| Compound | Symmetry | System | Theory | Specific surface energy [J/m^2] |
|---|---|---|---|---|
| CrB-type ThRu(010) | - | - | DFT-PBE | 0.90 |
| Pd3Ga4Sn3 | Im-3m | (110) surface | r2SCAN+rVV10 | 0.70 |